Computed values

| Compound | Symmetry | Functional | Remark | Result |
|---|---|---|---|---|
| Pt$_2$S$_4$Se$_2$Zr | Cm | SCAN | doubtful: the cells may differ in a second way, such as a distortion that only some of them made, so their differences needn't come from the stated change | orientationally averaged effective hole mass (harmonic average) 1.664 m0 |
| Cl$_2$CsHfI$_4$Rb | Cm | r2SCAN | - | orientationally averaged effective hole mass (harmonic average) 1.400 m0; Γ-point frequency of the computational cell's topmost phonon branch 292.0 cm^-1; mixing energy relative to Rb$_2$HfCl$_2$I$_4$ and Cs$_2$HfCl$_2$I$_4$ in the C2/m structure 1.511 meV atom⁻¹ |
| CsGeS$_2$Se | P1 | r2SCAN | doubtful | orientationally averaged effective hole mass (harmonic average) 2.305 m0 |
| BaCd$_2$F$_6$ | Immm | PBEsol | doubtful | orientationally averaged effective hole mass (harmonic average) 5.198 m0 |
| Si$_5$Sn | I$\bar{4}$m2 | LDA | doubtful: the gap is so narrow that the bands may be inverted | orientationally averaged effective hole mass (harmonic average) 0.179 m0 |
| AuCl$_4$K$_5$ | C2/m | r2SCAN | - | orientationally averaged effective hole mass (harmonic average) 2.146 m0 |
| CsLaO$_2$ | R3m | PBEsol | doubtful | orientationally averaged effective hole mass (harmonic average) 2.920 m0 |
| Li$_2$S$_3$SeTa$_2$ | P3m1 | r2SCAN | - | orientationally averaged effective hole mass (harmonic average) 0.577 m0 |
| Ba$_2$N$_4$TiZr | I$\bar{4}$ | HLE17 | - | orientationally averaged effective hole mass (harmonic average) 0.943 m0 |
| strontium metaplumbate | C2/m | r2SCAN+rVV10 | - | orientationally averaged effective hole mass (harmonic average) 1.758 m0 |
| F$_5$GaRb$_2$ | P4/mmm | AK13 | doubtful | orientationally averaged effective hole mass (harmonic average) 7.586 m0 |
| Zn4Al3GaP4O4 | P1 | r2SCAN | - | orientationally averaged effective hole mass (harmonic average) 0.838 m0; Γ-point frequency of the computational cell's topmost phonon branch 642.2 cm^-1; mixing energy relative to ZnGaPO and ZnAlPO in the Pca21 structure 0.166 meV atom⁻¹ |
| GeHfO$_3$ | P2$_1$/m | mBEEF | doubtful | orientationally averaged effective hole mass (harmonic average) 2.200 m0 |
| BrCaNSr | P2/m | rev-vdW-DF2 | doubtful | orientationally averaged effective hole mass (harmonic average) 2.143 m0 |
| BrClO$_2$Y$_2$ | P4mm | SOGGA | - | orientationally averaged effective hole mass (harmonic average) 0.802 m0; Voigt–Reuss–Hill shear modulus 29.07 GPa; aggregate Young's modulus Y (VRH) 71.36 GPa; c$_{11}$ 164.9 GPa; c$_{12}$ 47.81 GPa |
| CdPbSSe | C2/m | vdW-DF2 | - | orientationally averaged effective hole mass (harmonic average) 0.550 m0 |
| CdPb$_2$Se$_2$Te | P$\bar{3}$m1 | WC | - | orientationally averaged effective hole mass (harmonic average) 0.599 m0 |
| BrHTeZr | R3m | rVV10 | - | orientationally averaged effective hole mass (harmonic average) 0.780 m0; Voigt–Reuss–Hill shear modulus 21.84 GPa; aggregate Young's modulus Y (VRH) 55.11 GPa; c$_{11}$ 122.3 GPa; c$_{12}$ 32.56 GPa |
| Al$_3$Hg$_3$O$_2$SSb$_3$ | Cm | r2SCAN+D3(BJ) | doubtful | orientationally averaged effective hole mass (harmonic average) 0.342 m0 |
| Cl$_4$H$_2$KTl | I422 | vdW-DF2 | - | orientationally averaged effective hole mass (harmonic average) 0.876 m0 |
| Br$_2$Cl$_4$Rb$_2$Se | I4/mmm | rMGGAC | - | orientationally averaged effective hole mass (harmonic average) 1.529 m0 |
| AuBrCsRb | F$\bar{4}$3m | PBEsol | - | orientationally averaged effective hole mass (harmonic average) 1.207 m0; Voigt–Reuss–Hill shear modulus 8.84 GPa; aggregate Young's modulus Y (VRH) 22.26 GPa; c$_{11}$ 29.29 GPa; c$_{12}$ 8.40 GPa |
| Cl$_3$Cs$_2$Tl | Immm | AM05 | doubtful | orientationally averaged effective hole mass (harmonic average) 1.503 m0 |
| GaMnO$_8$P$_2$ | C2 | BEEF-vdW | doubtful | orientationally averaged effective hole mass (harmonic average) 3.870 m0 |
| B$_2$GaNP$_2$ | P3m1 | rSCAN | - | orientationally averaged effective hole mass (harmonic average) 0.362 m0 |
| C$_3$Si$_2$Zr | Imm2 | r2SCAN-L | - | orientationally averaged effective hole mass (harmonic average) 0.844 m0 |
| scandium orthophosphate | P2$_1$/c | PBEsol | - | orientationally averaged effective hole mass (harmonic average) 1.137 m0; Voigt–Reuss–Hill shear modulus 129.4 GPa; aggregate Young's modulus Y (VRH) 323.5 GPa; polycrystalline Poisson's ratio ν (Hill average) 0.249; polycrystalline longitudinal elastic wave velocity v$_l$ 9.616 km s⁻¹ |
| HfMgO$_6$Sc$_2$ | R3 | MVS | doubtful | orientationally averaged effective hole mass (harmonic average) 4.904 m0 |
| Cs2SCl4Br2 | I4/mmm | r2SCAN | - | orientationally averaged effective hole mass (harmonic average) 1.995 m0 |
| As$_3$Ga$_7$P$_3$Sb | R3m | r2SCAN | doubtful: the gap is so narrow that the bands may be inverted | orientationally averaged effective hole mass (harmonic average) 0.179 m0 |
| Ge7S2Se2Te3 | R-3m | r2SCAN | doubtful: the gap is so narrow that the bands may be inverted | orientationally averaged effective hole mass (harmonic average) 0.022 m0 |
| Hg$_2$MgTe$_8$Zn$_5$ | P3m1 | TASK | - | orientationally averaged effective hole mass (harmonic average) 0.287 m0 |